reaction Al(CH3CH(CH2)CH3)3* → Al(CH3CH(CH2)CH3)2* + CH3CH(CH2)CH3* on Al-terminated RuAl(100) precovered with 1.9 acac per nm², 1.61 nm² cell, acac: acetylacetonate by optB88-vdW//rev-vdW-DF2 (remark: the same calculation in rev-vdW-DF2 missed its lab check on clean surfaces' barriers; the barrier may be too high, as the path starts above the reactants' lowest state; only an estimate, as no saddle converged) => activation barrier from the adsorbed reactant 1.04 eV
SiFN(CH3)2(ads) → N(CH3)2(ads) + SiF(ads) on NiSi(010) (Ni–Si termination, axis order b < a < c) by rev-vdW-DF2 (remark: this method missed its lab check) => activation barrier from the adsorbed reactant 0.30 eV
elementary step SiHOCH(CH3)2* → SiOCH(CH3)2* + H* at the Si/Ti-terminated (0001) surface of Ti5Si3 by rev-vdW-DF2 (remark: this method missed its lab check; the program warned about an electronic state; the barrier may be too low, as DFT didn't follow the whole path) => activation barrier from the adsorbed reactant 0.69 eV
reaction Ni(EtCp)2* → Ni(EtCp)* + (EtCp)* on Al/Ni-terminated NiAl(110) precovered with 2.4 (EtCp) per nm², 1.64 nm² cell by RPBE//rev-vdW-DF2 (remark: the layer rearranges into a higher form than its reference, and a lower one may exist; the search may have missed a lower arrangement of the layer; DFT didn't follow the whole path; the saddle is mainly another motion than the bond's breaking; the reactant is unbound in this method, so this means little) => activation barrier from the adsorbed reactant 3.98 eV
cyclo[CH(O)CHCHCHCHCH]* → C6H6* + O* on Rh(100) by r2SCAN+rVV10//rev-vdW-DF2 (remark: the same calculation in rev-vdW-DF2 missed its lab check) => activation barrier from the adsorbed reactant 0.44 eV
(CH3)2NNH2* → CH3N(CH2)NH2* + H* step on ruthenium(0001) carrying 1.9 preadsorbed 1,3-cyclohexadiene (chd) molecules per nm², 1.59 nm² cell, chd: 1,3-cyclohexadiene by r2SCAN+rVV10//rev-vdW-DF2 (remark: the same calculation in rev-vdW-DF2 missed its lab check on clean surfaces' barriers) => activation barrier from the adsorbed reactant 0.56 eV
reaction Ir(EtCp)(chd)* → Ir(EtCp)* + chd* on Ir(111) precovered with 5.6 NH per nm², 1.61 nm² cell, chd: 1,3-cyclohexadiene by rev-vdW-DF2 (remark: this method missed its lab check on clean surfaces' barriers; the layer rearranges into a lower form than its reference; the surface itself rearranges; counts from the reactant's rearranged layer; the top may be too high, as its layer is in a higher form than the reactant's; the search may have missed a lower arrangement of the layer; DFT didn't follow the whole path) => activation barrier from the adsorbed reactant 2.29 eV
reaction Ni(EtCp)2* → Ni(EtCp)* + (EtCp)* on Al-terminated Ni2Al3(10-11) by RPBE//rev-vdW-DF2 (remark: DFT didn't follow the whole path; the saddle is mainly another motion than the bond's breaking) => activation barrier from the adsorbed reactant 1.15 eV, energy of the transition state relative to the gas-phase reactant 0.46 eV